- V adatom on Au(111): transition-state theory on r2SCAN+rVV10 (remark: this method missed its lab check on barriers; the prefactor is assumed, and may be tenfold off) rate constant kex(25 °C) per path for exchange with a surface atom 4400 s⁻¹, rate constant kex(100 °C) per path for exchange with a surface atom 250000 s⁻¹, rate constant kex(250 °C) per path for exchange with a surface atom 2.6e+07 s⁻¹, rate constant kex(400 °C) per path for exchange with a surface atom 3.4e+08 s⁻¹
- one Ag adatom on strained Al(111) (εxx = εyy = +1.5%): transition-state theory on r2SCAN+rVV10 (remark: not checked against measurements; the prefactor is assumed, and may be tenfold off) rate constant kex(25 °C) per path for exchange with a surface atom 4.8 s⁻¹, rate constant kex(100 °C) per path for exchange with a surface atom 970 s⁻¹, rate constant kex(250 °C) per path for exchange with a surface atom 410000 s⁻¹, rate constant kex(400 °C) per path for exchange with a surface atom 1.2e+07 s⁻¹
- isolated Ru adatom on 2 ML of pseudomorphic Ti on Ta(110): transition-state theory on PBEsol (remark: not checked against measurements; the added element's arrangement is assumed; the prefactor is assumed, and may be tenfold off) rate constant kex(25 °C) per path for exchange with a surface atom 0.0064 s⁻¹, rate constant kex(100 °C) per path for exchange with a surface atom 5.8 s⁻¹, rate constant kex(250 °C) per path for exchange with a surface atom 14000 s⁻¹, rate constant kex(400 °C) per path for exchange with a surface atom 1e+06 s⁻¹
- a single Os adatom on Ir(100): transition-state theory on r2SCAN+rVV10 (remark: this method missed its lab check on barriers; the prefactor is assumed, and may be tenfold off) rate constant kex(25 °C) per path for exchange with a surface atom 250 s⁻¹, rate constant kex(100 °C) per path for exchange with a surface atom 25000 s⁻¹, rate constant kex(250 °C) per path for exchange with a surface atom 4.7e+06 s⁻¹, rate constant kex(400 °C) per path for exchange with a surface atom 8.5e+07 s⁻¹
- Zn adatom on Cu(110): transition-state theory on RPBE with r2SCAN+rVV10's prefactor (remark: the same calculation in r2SCAN+rVV10 missed its lab check on barriers; the prefactor is assumed, and may be tenfold off) rate constant kex(25 °C) per path for exchange with a surface atom 1.1e+08 s⁻¹, rate constant kex(100 °C) per path for exchange with a surface atom 7.9e+08 s⁻¹, rate constant kex(250 °C) per path for exchange with a surface atom 7.7e+09 s⁻¹, rate constant kex(400 °C) per path for exchange with a surface atom 2.7e+10 s⁻¹
- isolated Ru adatom on 2 ML of pseudomorphic Co on Rh(111): transition-state theory on PBEsol (remark: not checked against measurements; it's partly embedded in the top layer; functionals disagree on its spin; the added element's arrangement is assumed; the prefactor is assumed, and may be tenfold off) rate constant kex(25 °C) per path for exchange with a surface atom 2e+06 s⁻¹, rate constant kex(100 °C) per path for exchange with a surface atom 3.6e+07 s⁻¹, rate constant kex(250 °C) per path for exchange with a surface atom 1e+09 s⁻¹, rate constant kex(400 °C) per path for exchange with a surface atom 6.3e+09 s⁻¹